## NSc (Fm-3m), shear plane (111), shear direction [11-2], remaining stresses zero
DFT-r2SCAN results
strain energy at 1.4% shear strain: 1.1 meV atom⁻¹
strain energy at 3.5% shear strain: 7.1 meV atom⁻¹
strain energy at 7% shear strain: 28.5 meV atom⁻¹

## NbAl3 (I4/mmm), D022 structure, in shear on (110) along [1-11], other stresses relaxed
DFT-r2SCAN results
strain energy at 21% shear strain: 193.9 meV atom⁻¹
strain energy at 23.3% shear strain: 228.3 meV atom⁻¹
strain energy at 24.5% shear strain: 247.2 meV atom⁻¹
strain energy at 26.2% shear strain: 273.0 meV atom⁻¹
strain energy at 28% shear strain: 296.1 meV atom⁻¹

## CdTe (F-43m), [210] tensile deformation with full transverse and shear relaxation
DFT-r2SCAN results
energy relative to the unstrained structure at 15% tensile strain: 73.9 meV atom⁻¹
energy relative to the unstrained structure at 17.5% tensile strain: 97.1 meV atom⁻¹
energy relative to the unstrained structure at 20% tensile strain: 121.5 meV atom⁻¹
energy relative to the unstrained structure at 22.5% tensile strain: 146.2 meV atom⁻¹
energy relative to the unstrained structure at 25% tensile strain: 170.5 meV atom⁻¹
energy relative to the unstrained structure at 27.5% tensile strain: 193.8 meV atom⁻¹

## Cu (Fm-3m), ordered alloy formed by replacing 1 out of every 16 Cu atoms with Ge, charge-neutral Cu15Ge supercell (Im-3m) under uniaxial tensile stress along [110]
DFT-r2SCAN results
energy relative to the unstrained structure at 8.8% tensile strain: 21.8 meV atom⁻¹
energy relative to the unstrained structure at 10% tensile strain: 25.5 meV atom⁻¹

## AlFe (Pm-3m), shear plane (110), shear direction [001], remaining stresses zero
DFT-r2SCAN results
remark: a lower, probably false magnetic state was set aside; run without spin, though a magnetic state lies lower at the highest stress
strain energy at 1.4% shear strain: 1.1 meV atom⁻¹
strain energy at 3.5% shear strain: 7.1 meV atom⁻¹
strain energy at 7% shear strain: 27.9 meV atom⁻¹
strain energy at 10.5% shear strain: 61.4 meV atom⁻¹
strain energy at 14% shear strain: 105.3 meV atom⁻¹

## Pt2Si (I4/mmm), [100] tensile deformation with full transverse and shear relaxation
DFT-r2SCAN results
energy relative to the unstrained structure at 9.7% tensile strain: 66.1 meV atom⁻¹

## Ru (P63/mmc), ordered alloy with V substituting for 1 of 16 Ru atoms, neutral Ru15V supercell, space group P-6m2, uniaxial tension along [0001], all other stress components relaxed
DFT-r2SCAN results
energy relative to the unstrained structure at 1% tensile strain: 2.3 meV atom⁻¹
energy relative to the unstrained structure at 2.5% tensile strain: 14.1 meV atom⁻¹
energy relative to the unstrained structure at 5% tensile strain: 53.9 meV atom⁻¹
energy relative to the unstrained structure at 7.5% tensile strain: 114.9 meV atom⁻¹
energy relative to the unstrained structure at 8.8% tensile strain: 152.0 meV atom⁻¹
energy relative to the unstrained structure at 10% tensile strain: 192.6 meV atom⁻¹

## Re (P63/mmc), shear plane (10-10), shear direction [-12-10], remaining stresses zero
DFT-r2SCAN results
remark: in r2SCAN the structure is unstable, or nearly so, even before it's strained
strain energy at 1.4% shear strain: 1.5 meV atom⁻¹
strain energy at 3.5% shear strain: 9.6 meV atom⁻¹
strain energy at 7% shear strain: 37.0 meV atom⁻¹
strain energy at 10.5% shear strain: 73.7 meV atom⁻¹
strain energy at 12.2% shear strain: 94.2 meV atom⁻¹
strain energy at 14% shear strain: 116.1 meV atom⁻¹

## ClNa (Fm-3m), shear plane (110), shear direction [1-10], remaining stresses zero
DFT-r2SCAN results
remark: past the first instability in r2SCAN
strain energy at 20.1% shear strain: 53.1 meV atom⁻¹
strain energy at 21% shear strain: 56.7 meV atom⁻¹
strain energy at 22.4% shear strain: 62.7 meV atom⁻¹
strain energy at 24.5% shear strain: 71.1 meV atom⁻¹
strain energy at 28% shear strain: 85.4 meV atom⁻¹

## GaP (F-43m), shear plane (111), shear direction [1-10], remaining stresses zero
DFT-r2SCAN results
strain energy at 21% shear strain: 123.2 meV atom⁻¹
strain energy at 24.5% shear strain: 162.9 meV atom⁻¹
strain energy at 28% shear strain: 205.3 meV atom⁻¹
strain energy at 31.5% shear strain: 249.6 meV atom⁻¹
strain energy at 35% shear strain: 294.0 meV atom⁻¹
strain energy at 38.5% shear strain: 336.9 meV atom⁻¹

## AuSn (P63/mmc), NiAs-type crystal, [2-1-10] shear loading on (0001), cell otherwise free to relax
DFT-r2SCAN results
remark: past the first instability in r2SCAN
strain energy at 17.5% shear strain: 52.0 meV atom⁻¹
strain energy at 21% shear strain: 70.9 meV atom⁻¹
strain energy at 22.4% shear strain: 78.7 meV atom⁻¹
strain energy at 24.5% shear strain: 90.8 meV atom⁻¹
strain energy at 28% shear strain: 112.6 meV atom⁻¹

## Al3Ta (I4/mmm), D0₂₂-type, [010] shear on (001), only the resolved shear stress nonzero
DFT-r2SCAN results
strain energy at 21% shear strain: 211.4 meV atom⁻¹

## CaO (Fm-3m), [110] tensile deformation with full transverse and shear relaxation
DFT-r2SCAN results
remark: past the first instability in r2SCAN
energy relative to the unstrained structure at 17.5% tensile strain: 188.6 meV atom⁻¹
energy relative to the unstrained structure at 20% tensile strain: 234.6 meV atom⁻¹
energy relative to the unstrained structure at 22.5% tensile strain: 282.7 meV atom⁻¹
energy relative to the unstrained structure at 25% tensile strain: 332.2 meV atom⁻¹
energy relative to the unstrained structure at 27.5% tensile strain: 382.5 meV atom⁻¹
energy relative to the unstrained structure at 30% tensile strain: 433.1 meV atom⁻¹

## AlCV2 (P63/mmc), MAX phase, uniaxial tension along [10-10], all other stress components relaxed
DFT-r2SCAN results
energy relative to the unstrained structure at 1% tensile strain: 1.1 meV atom⁻¹
energy relative to the unstrained structure at 2.5% tensile strain: 6.9 meV atom⁻¹
energy relative to the unstrained structure at 5% tensile strain: 26.4 meV atom⁻¹
energy relative to the unstrained structure at 7.5% tensile strain: 56.4 meV atom⁻¹
energy relative to the unstrained structure at 10% tensile strain: 94.6 meV atom⁻¹
energy relative to the unstrained structure at 12.5% tensile strain: 138.5 meV atom⁻¹

## Si2Zr (Cmcm), C49, cell axes c < a < b, [001] tensile loading with transverse stresses relaxed to zero
DFT-r2SCAN results
remark: past the first instability in r2SCAN
energy relative to the unstrained structure at 10% tensile strain: 108.2 meV atom⁻¹
energy relative to the unstrained structure at 12.5% tensile strain: 156.3 meV atom⁻¹
energy relative to the unstrained structure at 15% tensile strain: 209.7 meV atom⁻¹
energy relative to the unstrained structure at 17.5% tensile strain: 268.2 meV atom⁻¹
energy relative to the unstrained structure at 20% tensile strain: 331.0 meV atom⁻¹
energy relative to the unstrained structure at 22.5% tensile strain: 396.5 meV atom⁻¹

## Ni (Fm-3m), shear plane (111), shear direction [-1-12], remaining stresses zero
DFT-PBEsol results
strain energy at 1.4% shear strain: 0.6 meV atom⁻¹
strain energy at 3.5% shear strain: 3.5 meV atom⁻¹
strain energy at 7% shear strain: 14.7 meV atom⁻¹
strain energy at 10.5% shear strain: 33.7 meV atom⁻¹
strain energy at 14% shear strain: 60.1 meV atom⁻¹

## MoSi2 (P6222), C40 structure, (0001)[01-10] shear, all other stress components relaxed
DFT-r2SCAN results
remark: treated as a metal, though r2SCAN gives it a small gap
strain energy at 21% shear strain: 264.0 meV atom⁻¹
strain energy at 22.3% shear strain: 294.3 meV atom⁻¹
strain energy at 24.5% shear strain: 342.9 meV atom⁻¹
strain energy at 28% shear strain: 407.2 meV atom⁻¹

## AlCo (Pm-3m), under [111] uniaxial compressive stress
DFT-r2SCAN results
stored elastic energy at 12% strain in compression: 290.6 meV atom⁻¹
stored elastic energy at 14% strain in compression: 422.4 meV atom⁻¹
stored elastic energy at 16% strain in compression: 589.2 meV atom⁻¹

## TeZn (F-43m), [100] tensile deformation with full transverse and shear relaxation
DFT-r2SCAN results
remark: past the first instability in r2SCAN
energy relative to the unstrained structure at 45% tensile strain: 755.2 meV atom⁻¹
energy relative to the unstrained structure at 47.5% tensile strain: 815.8 meV atom⁻¹

## CMo2 (Pbcn), ζ-Fe2N-type, a shortest and b longest, slip plane (010), shear direction [001], other stresses zero
DFT-r2SCAN results
strain energy at 1.4% shear strain: 1.1 meV atom⁻¹
strain energy at 3.5% shear strain: 7.1 meV atom⁻¹
strain energy at 7% shear strain: 27.7 meV atom⁻¹
strain energy at 10.5% shear strain: 60.2 meV atom⁻¹
strain energy at 14% shear strain: 101.3 meV atom⁻¹
strain energy at 17.5% shear strain: 148.7 meV atom⁻¹

## NZr (Fm-3m), [210] tensile deformation with full transverse and shear relaxation
DFT-r2SCAN results
energy relative to the unstrained structure at 15% tensile strain: 226.7 meV atom⁻¹
energy relative to the unstrained structure at 17.5% tensile strain: 283.1 meV atom⁻¹
energy relative to the unstrained structure at 20% tensile strain: 338.1 meV atom⁻¹

## CoSi (P213), B20 structure, tension along [100], transverse stresses relaxed
DFT-r2SCAN results
energy relative to the unstrained structure at 1% tensile strain: 0.9 meV atom⁻¹
energy relative to the unstrained structure at 2.5% tensile strain: 6.0 meV atom⁻¹
energy relative to the unstrained structure at 5% tensile strain: 22.4 meV atom⁻¹
energy relative to the unstrained structure at 7.5% tensile strain: 46.2 meV atom⁻¹
energy relative to the unstrained structure at 10% tensile strain: 75.1 meV atom⁻¹
energy relative to the unstrained structure at 12.5% tensile strain: 107.1 meV atom⁻¹

## Mo (Im-3m), ordered alloy formed by replacing 1 out of every 16 Mo atoms with Re, Mo15Re cell in Pm-3m, no net charge, uniaxial-stress tension in [100], other stress components zero
DFT-r2SCAN results
energy relative to the unstrained structure at 1% tensile strain: 2.0 meV atom⁻¹
energy relative to the unstrained structure at 2.5% tensile strain: 12.1 meV atom⁻¹
energy relative to the unstrained structure at 5% tensile strain: 46.0 meV atom⁻¹
energy relative to the unstrained structure at 7.5% tensile strain: 96.4 meV atom⁻¹
energy relative to the unstrained structure at 10% tensile strain: 158.2 meV atom⁻¹
energy relative to the unstrained structure at 12.5% tensile strain: 226.9 meV atom⁻¹

## AlTi (P4/mmm), L1_0 structure, (110) plane stretched equally in both in-plane directions, free to relax along its normal
DFT-r2SCAN results
strain energy at 0.8% biaxial strain: 1.5 meV atom⁻¹
strain energy at 2% biaxial strain: 9.2 meV atom⁻¹
strain energy at 4% biaxial strain: 35.8 meV atom⁻¹

## CSi (F-43m), under [111] uniaxial compressive stress
DFT-r2SCAN results
stored elastic energy at 12% strain in compression: 302.8 meV atom⁻¹
stored elastic energy at 14% strain in compression: 418.7 meV atom⁻¹
stored elastic energy at 16% strain in compression: 553.4 meV atom⁻¹
stored elastic energy at 18% strain in compression: 706.0 meV atom⁻¹
stored elastic energy at 20% strain in compression: 875.1 meV atom⁻¹
stored elastic energy at 22% strain in compression: 1057.8 meV atom⁻¹

## IrO2 (P42/mnm), rutile-type, [001] shear of (010) planes, otherwise stress-free
DFT-r2SCAN results
remark: run without spin, though a magnetic state lies lower at the highest stress; past the peak, where the crystal may have given way
strain energy at 42.9% shear strain: 748.5 meV atom⁻¹

## Ge (Fd-3m), ordered alloy formed by replacing 1 out of every 16 Ge atoms with Pb, neutral Ge15Pb supercell, space group F-43m, (111)[11-2] shear, all other stress components relaxed
DFT-r2SCAN results
strain energy at 1.4% shear strain: 0.6 meV atom⁻¹
strain energy at 3.5% shear strain: 3.6 meV atom⁻¹
strain energy at 7% shear strain: 13.9 meV atom⁻¹
strain energy at 10.5% shear strain: 29.8 meV atom⁻¹
strain energy at 14% shear strain: 50.3 meV atom⁻¹
strain energy at 17.5% shear strain: 74.3 meV atom⁻¹

## GaSb (F-43m), [221] tensile deformation with full transverse and shear relaxation
DFT-r2SCAN results
energy relative to the unstrained structure at 1% tensile strain: 0.9 meV atom⁻¹
energy relative to the unstrained structure at 2.5% tensile strain: 5.2 meV atom⁻¹
energy relative to the unstrained structure at 5% tensile strain: 19.9 meV atom⁻¹
energy relative to the unstrained structure at 7.5% tensile strain: 42.7 meV atom⁻¹
energy relative to the unstrained structure at 10% tensile strain: 72.0 meV atom⁻¹
energy relative to the unstrained structure at 12.5% tensile strain: 106.6 meV atom⁻¹

## W (Im-3m), ordered alloy formed by replacing 1 out of every 16 W atoms with Os, W15Os cell in Pm-3m, no net charge, uniaxial-stress tension in [100], other stress components zero
DFT-r2SCAN results
energy relative to the unstrained structure at 1% tensile strain: 2.0 meV atom⁻¹
energy relative to the unstrained structure at 2.5% tensile strain: 11.9 meV atom⁻¹
energy relative to the unstrained structure at 5% tensile strain: 44.6 meV atom⁻¹
energy relative to the unstrained structure at 7.5% tensile strain: 93.6 meV atom⁻¹
energy relative to the unstrained structure at 10% tensile strain: 153.4 meV atom⁻¹
energy relative to the unstrained structure at 12.5% tensile strain: 217.9 meV atom⁻¹

## CuI (F-43m), shear plane (111), shear direction [11-2], remaining stresses zero
DFT-r2SCAN results
strain energy at 42% shear strain: 111.8 meV atom⁻¹
strain energy at 45.5% shear strain: 126.0 meV atom⁻¹
strain energy at 46.4% shear strain: 129.4 meV atom⁻¹
strain energy at 47.2% shear strain: 132.9 meV atom⁻¹
strain energy at 48.1% shear strain: 136.2 meV atom⁻¹